Calculated properties

According to r2SCAN, (111) cleavage through a layer of substitutional Pt on Rh sites in Rh [No. 225] (4.0 Pt per nm² or 1 per 4 primitive cells of the plane, neutral cell, cut between atomic planes 2.19 Å apart) (remark: this method missed its lab check; r2SCAN probably overstates the clean faces' magnetism) has a segregation energy per Pt atom from the bulk to the relaxed fracture surface (negative for an embrittler) of -0.37 eV and a relative change in relaxed work of separation with respect to the pure crystal of -5.2 %.